Computed values

Ir on Zr's site in monoclinic ZrO2 (space group P21/c) (charge +3, spin 2, about C1 symmetry) was studied in r2SCAN on HSE06 geometries, where its spin population summed over all Ir atoms equals 1.52 electrons, its spin population summed over all O atoms equals 2.48 electrons and its spin population summed over all Zr atoms equals -0.01 electrons.

Within one-shot HSE06 on r2SCAN+rVV10 orbitals and geometries, a freestanding (101)-oriented Hf0.5Zr0.5O2 thin film 8 cation layers thick, cut from the ferroelectric orthorhombic Pca2_1 phase (spontaneous polarization along c, Hf/Zr/Hf/Zr plane sequence, top and bottom surfaces each with 3 HCl added per 37 Å²) (remark: not checked against measurements; it may have no barrier to the lower form; sensitive to the arrangement of H; only metastable; the k-mesh can miss a band edge) is found to have an electron affinity (EA) based on the bulk conduction band edge, on the face with positive polarisation charge of 3.55 eV and an E_ea relative to the bulk conduction-band edge (negatively polarised face) of 4.04 eV.

Within r2SCAN on HSE06 geometries, a substitutional chromium impurity in cubic diamond (C) (charge 0, spin 1, about Td symmetry, nucleus: C with 4 C at 1.54 Å, 3.56 Å from the atom with the most spin, mean of 6 alike) (remark: in a test radical the isotropic part was over 25% off the all-electron value) is found to have an A_iso(¹³C) of 0.18 MHz and a dipolar ¹³C hyperfine coupling constant T (A∥ = a_iso + 2T) of 0.48 MHz.

Within one-shot HSE06 on r2SCAN+rVV10 orbitals and geometries, a freestanding (010)-oriented Hf0.5Zr0.5O2 thin film 6 cation layers thick, cut from the ferroelectric orthorhombic Pca2_1 phase (polar axis c, Hf and Zr in alternate planes, 2×1 cell, bare, doped with 1 Sr for Hf and 1 O vacancy per 53 Å² cell, dopants in the second cation layer) (remark: not checked against measurements; the k-mesh can miss a band edge) is found to have a vacuum level on the side nearer the dopants minus the valence band edge energy of 8.12 eV, an ionisation energy of the far face of 8.88 eV, an electron affinity of the surface near the dopants of 2.70 eV, a far-side electron affinity of 3.46 eV and a computed energy gap (counting any surface states) of 5.42 eV.

Within PW6B95-D3(BJ)//ωB97X-D3(BJ), the reaction of MoCl4 with PH3 to form Mo(PH2)Cl3 and HCl in the gas phase (remark: the same calculation in ωB97M-V missed its lab check on activation energies) is found to have a H(TS) − H(separated reactants) at 298 K on the triplet (S = 1) surface of 87.3 kJ/mol.

Within rev-vdW-DF2 with HSE06 band edges, interstitial W in Ga3AlP4 (space group P-43m) (an ordered alloy, with the pure elements as reservoirs) (remark: a lower state may be missing; not checked against measurements) is found to have a midgap formation energy of 4.63 eV and a most stable charge state with the Fermi level at midgap of 0.00 e.

The reaction AsH2C(CH3)3(g) → AsHC(CH3)3* + H* (dissociative adsorption; AsHC(CH3)3 goes to the Ga atom and H to the Sb atom) at two bonded surface atoms (bare Ga and bare Sb) on clean GaSb(110) (1.58 nm² cell) was studied in rev-vdW-DF2//r2SCAN+rVV10 (remark: r2SCAN+rVV10 missed its lab check on barriers), where its E_a from the adsorbed state equals 1.20 eV, its apparent activation energy (TS relative to the separated reactants) equals 0.43 eV and its activation energy for the back reaction equals 0.94 eV.

An O atom (neighbours Ga at 1.87 Å (which has 4 O), Ga at 1.95 Å (4 O), Ga at 1.97 Å (5 O), In at 2.44 Å (6 O)) in amorphous In-Ga-O with In:Ga = 2:1 (undefected host, quenched structure no. 7, broadening width 1 eV, energies corrected to reproduce the experimental peak in ZnO) was studied in r2SCAN with half a core hole (remark: such values missed their lab check; a learned potential made the glass), where its O K-edge XANES onset energy at σ = 0.25 Mb equals 532.92 eV, its O K-edge XAS centroid (528–548 eV) equals 539.24 eV, its position of the 1st of 3 absorption peaks at the O K edge equals 535.3 eV, its energy of the 2nd of 3 maxima in the oxygen K-edge X-ray absorption spectrum equals 538.8 eV and its O K-edge XANES peak position (peak 3 of 3) equals 540.3 eV.

Chemical (antisite) disorder in orthorhombic Al-Ti compound Al2Ti (space group Cmmm, no. 65) (Bragg–Williams S = 0.74 (1 perfect order, 0 complete disorder), ferromagnetic initial moments, no thermal vibrations, orientationally averaged, spin-up and spin-down channels conducting in parallel) was studied in PBEsol + Kubo-Greenwood (remark: not checked against measurements; spin mixing could raise it; relaxed without spin), where its residual electrical resistivity equals 144 uOhm cm.

Within HSE06 on r2SCAN geometries, the recoil ejection of O from the surface of fluorinated bixbyite Y2O3(111), with 3.1 bridging F per nm² (kick along the outward normal to the O atom, which has 3 O-Y bonds to the surface and lies 0.55 Å below the highest atom, 1.94 nm² cell at 0 K) (remark: not checked against measurements) is found to have an energy to remove a neutral O atom to infinity without relaxation of 9.30 eV.

An O atom (of a hydroxyl; neighbours Zn at 2.01 Å (which has 4 O), In at 2.16 Å (5 O); H at 0.966 Å; 0.97 Å from the defect) at interstitial H (charge -1; as a hydroxyl; nearest metals Zn at 2.7 Å, In at 2.7 Å, In at 3.1 Å, Zn at 3.2 Å and Ga at 3.3 Å) in amorphous mixed oxide of indium, gallium and zinc in the atomic proportions 1:4:1 was studied in LAK on r2SCAN geometries (remark: such values missed their lab check; a learned potential made the glass; metals trap two of the electrons, and in HSE06 such forms are almost never as stable as charge +1), where its oxygen-17 quadrupolar coupling C_Q equals -6.92 MHz and its electric-field-gradient (EFG) asymmetry η equals 0.52.

Within HSE06, F on O's site in amorphous InGaZnO4 (cooled at 3 K/ps) (at an O site originally bonded to Ga at 1.85 Å, Zn at 1.96 Å, In at 2.16 Å, In at 2.38 Å) (remark: a learned potential made the glass; not checked against measurements; one site in one model) is found to have a Fermi level, counted upwards from the conduction band minimum, at which the ion takes two electrons and parts into a neutral O vacancy and a distant ion (charge +1) of 0.27 eV.

Within r²SCAN, a Zn atom (bonded to 4 O; 3.51 Å from the defect) at interstitial H (charge -1; as H on metal; nearest metals Zn at 1.6 Å, Zn at 1.7 Å, In at 2.8 Å, Zn at 2.8 Å and Zn at 3.3 Å) in amorphous In-Zn oxide (In:Zn = 1:2) (remark: not checked against measurements; a learned potential made the glass; usually not the lowest form at this charge; without the cell's charged background, about 0.2 eV higher per unit of positive charge; with the core hole its sign may differ) is found to have an initial-state contribution to the Zn 1s binding energy shift from the average over Zn atoms in the defect-free film of -0.18 eV and a Zn 1s binding energy shift in the initial-state approximation, relative to the same atom without the defect of -0.07 eV.

Within optB88-vdW//rev-vdW-DF2, CH3OH* → CH2OH* + H* over the clean Al-terminated D023-ZrAl3(110) surface (remark: the same calculation in rev-vdW-DF2 missed its lab check) is found to have an E_TS − E_IS, with the adsorbed reactant as initial state of 1.65 eV and a transition-state energy referenced to the vapor-phase reactant of 0.85 eV.

Within r2SCAN+rVV10, the etch step (*N)2(*NH)SiF + HF(g) → (*N)2SiF2···*NH2 (HF adding across the Si-N back bond (to *NH); biaxially strained by -4%) on β-Si3N4(0001) with 6.0 NH2 and 6.0 NH per nm² (1.38 nm² cell) is found to have a zero-point contribution to the activation barrier measured from the adsorbed reactant of 0.03 eV.

Cu substituting for Co at the B20 CoSi(001)/O-terminated α-quartz SiO2(0001) coincidence interface (area per solute 1.54 nm², supercell with 8:7 surface cells, rotation angle 0°, in-plane strains in SiO2 of 2.9% and 1.8%) was studied in r²SCAN (remark: not checked against measurements; an idealized interface, with no sites tried inside the SiO2; the partner has distorted; r2SCAN probably overstates its magnetism; the host has moments that may be an artifact; the interface was relaxed in a higher electronic state; the fracture surfaces are metastable; the conductor would break within itself first; the bare oxygen-rich face may have a lower form), where its fracture-surface segregation energy of a substitutional solute relative to bulk CoSi, solute on the CoSi side (negative if bound) equals -1.33 eV.